DFT results

When Pt2LiZn (space group P4/mmm) is calculated with DFT-PBE, the formation energy per atom is -0.55 eV per atom.
When AgCuHgI$_{4}$ (space group P222) (+0.8% biaxial strain in the (100) plane) is calculated with SevenNet-l3i5 (machine-learned potential), the lowest zone-center optical phonon frequency (negative if imaginary) is 27.26 cm⁻¹.